[DFT-r2SCAN] BaPaNbO₆ (space group #163): VB1–VB2 splitting = 0.00 eV
[DFT-r2SCAN] SrNdCuS3 (space group Pnma): VB1–VB2 splitting = 0.00 eV
[DFT-r2SCAN] CaAuScS3 (space group Cmcm): VB1–VB2 splitting = 0.45 eV
[r2SCAN+rVV10] Rb₄Ta₂S₁₁ (space group #29): VB1–VB2 splitting = 0.00 eV
[r2SCAN+rVV10] C₂H₄Li₂N₂O₆S (space group #14): VB1–VB2 splitting = 0.00 eV
[DFT-r2SCAN] YBe2B4O8(BO3) (space group Pna21): VB1–VB2 splitting = 0.00 eV
[r2SCAN+rVV10] C₁₂H₁₈NiO₄ (space group #2): VB1–VB2 splitting = 0.27 eV
[r2SCAN+rVV10] BaCuAs (space group #109): VB1–VB2 splitting = 0.30 eV
[DFT-r2SCAN] Na₂Ca₃Ta₂O₉ (space group #155): VB1–VB2 splitting = 0.03 eV
[DFT-r2SCAN] AgC2N5 (space group P21/c): VB1–VB2 splitting = 0.00 eV
[DFT-r2SCAN] Nd₅As₂O₁₀Cl (space group #12): VB1–VB2 splitting = 0.19 eV
[r2SCAN+rVV10] C₁₆H₁₇ClN₄OS (space group #2): VB1–VB2 splitting = 0.05 eV
[r2SCAN+rVV10] CsInP₂S₇ (space group #5): VB1–VB2 splitting = 0.21 eV
[DFT-r2SCAN] Cu3InTiS4 (space group P21/m): VB1–VB2 splitting = 0.03 eV
[DFT-r2SCAN] Ba₂Zn₂P₂O (space group #12): VB1–VB2 splitting = 0.00 eV
[r2SCAN+rVV10] C₁₆H₁₁Cl₂NOS (space group #2): VB1–VB2 splitting = 0.15 eV
[DFT-r2SCAN] SrPtV₂O₈ (space group #164): VB1–VB2 splitting = 0.21 eV
[r2SCAN+rVV10] C10H14O2 (space group P21): VB1–VB2 splitting = 0.00 eV
[r2SCAN+rVV10] C₁₇H₁₇NO₃ (space group #11): VB1–VB2 splitting = 0.16 eV
[r2SCAN+rVV10] NaTlZrCl6 (space group P-31c): VB1–VB2 splitting = 0.43 eV
[r2SCAN+rVV10] C12H21NO (space group P-1): VB1–VB2 splitting = 0.00 eV
[r2SCAN+rVV10] CsRb₃Au₂P₂ (space group #6): VB1–VB2 splitting = 0.79 eV
[r2SCAN+rVV10] In₂GeTe₆ (space group #15): VB1–VB2 splitting = 0.10 eV
[r2SCAN+rVV10] C₃H₉Li₂NO₇S (space group #2): VB1–VB2 splitting = 0.03 eV
[r2SCAN+rVV10] C5H3ClN2O2 (space group P21/c): VB1–VB2 splitting = 0.00 eV
[DFT-r2SCAN] RbTmMo₂O₈ (space group #15): VB1–VB2 splitting = 0.06 eV
[r2SCAN+rVV10] FrBeCl₃ (space group #12): VB1–VB2 splitting = 0.00 eV
[r2SCAN+rVV10] Na₄PoSe (space group #123): VB1–VB2 splitting = 0.00 eV
[r2SCAN+rVV10] In₇S₁₀ (space group #155): VB1–VB2 splitting = 0.02 eV
[r2SCAN+rVV10] C₁₂H₃₈B₄N₂O₆ (space group #2): VB1–VB2 splitting = 0.00 eV
[DFT-r2SCAN] AlSnO₃ (space group #162): VB1–VB2 splitting = 0.53 eV
[DFT-r2SCAN] MgNb₂O₆ (space group #136): VB1–VB2 splitting = 0.26 eV